Relaxed structures from a DFT study of the aqueous cleavage of the Ta-O bond of TaO(OH)2-OTaO(OH)2 (a cluster model of Ta2O5) by water; 6 further explicit waters, hydrolysis

They can include metastable forms and fragments. Learned potentials proposed many of the starting structures.

The reactants' complex (18 H, 14 O and 2 Ta atoms, singlet), relaxed in B3LYP-D4 in a continuum of water:
34
pbc="F F F"
O -0.898 -1.521 -2.642
Ta -1.068 -0.337 -1.322
O -1.755 1.465 -1.807
O 0.841 0.668 -2.012
O 0.013 -0.77 0.178
Ta 1.191 0.102 1.547
O 2.149 1.11 2.969
O 0.7 -1.202 2.904
O 2.746 -0.723 0.797
O 1.148 -3.315 -2.565
O -2.757 -0.675 2.25
O -0.73 1.051 2.232
O 2.74 -1.261 -1.867
O -2.768 -0.845 -0.474
O -1.3 2.986 0.446
O 1.265 1.75 0.427
H -1.377 1.934 -2.567
H 1.573 -0.002 -2.082
H 0.061 -1.134 3.627
H 2.805 -0.992 -0.155
H 0.99 -3.936 -1.837
H 2.52 1.979 2.76
H -2.867 -0.774 1.272
H -3.596 -0.309 2.568
H -1.046 1.794 1.653
H -1.501 0.417 2.305
H 3.569 -1.259 -2.368
H 2.252 -2.089 -2.126
H -1.922 3.716 0.582
H -3.47 -1.32 -0.943
H 0.342 -2.736 -2.591
H -1.567 2.533 -0.391
H 1.112 1.232 -1.237
H 0.605 2.465 0.466

The products' complex (18 H, 14 O and 2 Ta atoms, singlet), relaxed in B3LYP-D4 in a continuum of water:
34
pbc="F F F"
O 3.936 -1.807 0.74
Ta 2.189 -1.687 -0.15
O 1.925 0.092 -0.166
O 3.078 -2.3 -1.817
O 0.434 -2.234 -0.957
Ta -2.031 0.142 1.488
O -3.756 -0.72 1.397
O -0.033 1.146 1.317
O -2.211 0.935 3.256
O -0.409 3.348 -0.222
O -1.538 -0.563 -0.514
O -0.958 -1.325 2.02
O 1.096 1.907 -1.973
O 1.366 -2.483 1.522
O -1.402 1.031 -2.627
O -2.583 1.753 0.567
H 0.698 0.676 0.822
H 2.514 -2.467 -2.586
H -0.088 2.039 0.892
H -1.842 0.502 4.041
H 0.189 3.016 -0.934
H -3.899 -1.673 1.501
H -1.542 0.048 -1.308
H -0.806 -1.237 -0.662
H 4.363 -2.639 0.991
H 0.17 -3.164 -1.022
H 1.484 1.228 -1.359
H 1.807 2.179 -2.571
H -1.414 0.51 -3.444
H 1.944 -2.509 2.299
H -0.111 4.242 0
H -0.472 1.351 -2.533
H -0.076 -1.767 1.857
H -2.022 2.427 0.135

The products' complex (18 H, 14 O and 2 Ta atoms, singlet), relaxed in B3LYP-D4 in a continuum of water:
34
pbc="F F F"
O 4.063 -0.681 -0.817
Ta 2.119 -1.071 -0.786
O 1.584 0.034 -2.086
O 2.315 -2.747 -1.838
O 0.309 -1.87 -0.147
Ta -2.265 0.537 1.39
O -3.949 -0.406 1.29
O -0.336 1.588 1.121
O -2.423 1.249 3.177
O -0.824 3.362 -0.877
O -1.732 -0.252 -0.629
O -1.117 -0.915 1.899
O 2.856 -2.492 1.06
O 1.812 0.178 0.786
O -0.674 1.297 -2.576
O -2.897 2.052 0.382
H 0.505 1.037 0.98
H 2.459 -3.596 -1.395
H -0.336 2.317 0.454
H -2.871 2.081 3.392
H -0.704 2.757 -1.651
H -4.076 -1.326 1.567
H -1.492 0.375 -1.36
H -0.973 -0.905 -0.578
H 4.7 -1.14 -0.251
H 0.12 -2.769 -0.451
H 2.18 -3.118 1.365
H 3.653 -3.025 0.909
H -0.936 1.229 -3.505
H 2.051 -0.153 1.664
H -0.481 4.231 -1.131
H 0.212 0.833 -2.489
H -0.472 -1.373 1.297
H -2.38 2.679 -0.166

The reactants' complex (18 H, 14 O and 2 Ta atoms, singlet), relaxed in B3LYP-D4 in a continuum of water:
34
pbc="F F F"
O -0.511 -1.852 -2.569
Ta -1.586 -0.754 -1.279
O -0.474 0.996 -2.288
O -1.298 -2.729 2.059
O -0.042 -0.712 -0.129
Ta 1.35 0.1 0.94
O 2.308 1.38 2.055
O 0.912 -1.085 2.486
O 2.777 -0.971 0.253
O 0.697 3.72 2.247
O -2.453 -2.167 -0.325
O -0.458 1.29 1.668
O 2.177 -2.133 -2.107
O -2.943 -0.421 -2.628
O -2.282 0.79 -0.178
O 1.381 1.495 -0.547
H 0.283 1.286 -1.679
H -0.983 -3.64 2.162
H 0.795 -0.725 3.378
H 2.626 -1.451 -0.611
H 0.79 4.393 1.553
H 1.998 2.287 2.246
H -2.066 -2.446 0.552
H -0.742 -1.871 -3.509
H -0.061 0.753 -3.132
H -0.247 2.238 1.828
H 1.201 -2.053 -2.274
H 2.369 -3.08 -2.173
H -1.21 1.235 1.008
H -3.178 0.247 -3.285
H 0.463 4.214 3.048
H -2.857 1.461 -0.571
H -0.497 -2.163 2.191
H 1.76 2.371 -0.391
